With B3LYP-D3(BJ), we obtain for B(C(C(F)(F)F)C(F)(F)F)(N(C)CC(F)(F)F)2, 450 °C a reaction energy on oxide of -0.73 eV.

With r2SCAN, we obtain for WSe2, doped with 10^19.47 cm⁻³ Nb, grown at 1100 °C with anion share 0.6 a log10 of the holes per cm³ of 19.21, a log10 of the solubility per cm³ of 21.08 and a supersaturation of -0.928 eV.

With HSE (33% exact exchange), we obtain for GaN with 24% AlN, doped with 10^16 cm⁻³ Mg, grown at 950 °C with anion share 1 and 10^0 bar of hydrogen, annealed at 950 °C (remark: hydrogen from H2 or its compound with the anion, whichever gives it the lower chemical potential) an acceptor level of 0.568 eV.

With GGA-PBE, we obtain for the barium ruthenium germanide BaRuGe (P4/nmm, tetragonal) a volume of 28.0 Å³/atom.

With r²SCAN, we obtain for a carbon interstitial (Cᵢ) in B2 GaNi a binding energy of one added C atom of -2.94 eV, a volume that one added C atom takes up of 10.7 Å³ and a change of the cell's net moment with one C atom added of 0.00 μB.

With r²SCAN, we obtain for the uranium gallium silicide UGaSi (Imma, orthorhombic) a density of 9.22 g/cm³, a cohesive energy of 4.75 eV/atom and a states at Fermi level of 0.513 per eV per atom.

Calculations on the rubidium lithium indium oxide RbLiIn₂O₄ (R3m, rhombohedral) with r²SCAN yield a net moment of 0.00 μB/atom.

With r²SCAN, we obtain for the rhenium iridium silicide ReIrSi₃ (P4̄c2, tetragonal) a computed band gap of 1.01 eV.

With LDA (charged gate), we obtain for H|Si2|Cl at +0.5% strain with 17×10¹² holes per cm² a Stark shift of the gap of -29 meV, a gate voltage of -1.67 V and a capacitance-equivalent thickness of 1.70 nm.

Calculations on MgCs₃BrCl₄ (I4/mcm, tetragonal) (gap: HSE06, wavelength: 589, thickness: 500) with r2SCAN+rVV10 yield a computed Kane energy of the transition across the least direct gap of 1.01 eV.

With r2SCAN+U ΔSCF, scaled to measurement, we obtain for Sr₃Rb₆P₄S₁₆ (I4̄c2, tetragonal) an estimated energy of Eu²⁺'s lowest 4f-5d absorption of 2.62 eV.

With r2SCAN+rVV10, we obtain for the barium niobium oxide Ba₂NbO₄ (I4/mmm, tetragonal) an energy of formation of -3.09 eV/atom.

With RPBE, we obtain for the (001) face of europium copper phosphide Eu₂Cu₃P₄ (P4̄m2, tetragonal) an adsorption energy of CH3 by RPBE of 0.74 eV.

Calculations on CrB-type PtTh with r²SCAN yield a volume of 24.7 Å³/atom.

Calculations on beryllium-doped GaAs with a dopant concentration of 10^19.6 cm⁻³, annealed at 725 °C after growth at 900 °C, an anion share of 0.62 and a hydrogen partial pressure of 10^−1 bar with HSE (33% exact exchange) defect energies in mass action (remark: in holes, at the solubility limit) yield a log10 of the doping limit per cm³ of 20.07.

With r2SCAN+rVV10, we obtain for the sodium indium iodide NaInI₂ (R3̄m, rhombohedral) a density of 4.40 g/cm³, an energy above competing phases of 44 meV/atom and a cohesive energy of 2.62 eV/atom.